First-principles data

Formula & Space group & Case & Functional & Unit cell dimension a [angstrom] & c [angstrom] & Mass per unit volume [g/cm3] & Average distance from each atom to its closest neighbor [angstrom] & Minimum first-shell coordination distance d_min of In [angstrom] & Longest center-to-vertex distance in the In coordination polyhedron [angstrom] \\
\hline
TlSe-type InGaTe2 & I4/mcm & at 2 GPa & r2SCAN & 8.293 & 6.694 & 6.345 & 2.816 & 3.347 & 3.492 \\